Calculated properties

| compound | symmetry | functional | result |
|---|---|---|---|
| tetragonal C8H24Cl4N2Pd | P42/mnm, #136 | r2SCAN+rVV10 shifted to the HSE06 gap | refractive index extrapolated to infinite wavelength 1.62; electronic dielectric constant 2.63; refractive index at a wavelength of 589 nm 1.65; birefringence in the long-wavelength limit 0.055; optical anisotropy Δn (589 nm) 0.065; Abbe number V_d 33 |
| Cu3B7O13I | F-43c | r2SCAN shifted to the HSE06 gap | refractive index extrapolated to infinite wavelength 1.98; electronic dielectric constant 3.92; refractive index at a wavelength of 589 nm 2.16; photon energy at which the direct absorption coefficient reaches 1 μm⁻¹ 2.51 eV; theoretical absorption threshold measured from the band-gap energy 0.03 eV; photon energy at which the direct absorption coefficient reaches 10 μm⁻¹ 2.55 eV |